Computed values

When the surface reaction Ru(acac)3(ads) → Ru(acac)2(ads) + acac(ads) on Ru(0001) at an initial Zn coverage of 15.7 nm⁻² (1.59 nm² cell, acac: acetylacetonate) is calculated with harmonic transition-state theory on rev-vdW-DF2 (remark: this method missed its lab check on clean surfaces' barriers; DFT didn't follow the whole path; may be too fast, as any rise to the separated fragments isn't counted), the log10 of the forward rate constant in s⁻¹ at 200 °C is 4.4, the log10 of the forward rate constant in s⁻¹ at 300 °C is 5.7, the log10 of the forward rate constant in s⁻¹ at 400 °C is 6.5 and the base-10 logarithm of the reactive sticking coefficient at 300 °C is -9.3.